Simulation summary

Crystal; Case; Method; Remark; Barrier height above an intermediate [eV]; Barrier height measured from the separated reactants [eV]; E(TS) − E(adsorbed products) [eV]; Overall activation energy (maximum energy increase from any state to any later state, including desorption) [eV]
a-SiO2 surface with an areal OH density of 4.1 × 10¹⁴ cm⁻²; "reaction O-H* + SiH3(NsBu2) → O-SiH3* + HNsBu2 (first ligand exchange; NsBu2 = di-sec-butylamido), slab area 1.45 nm² per cell"; r²SCAN+rVV10; "this method missed its lab check on barriers; one patch of a glass that a learned potential made"; 0.11; -1.02; 0.37; 0.68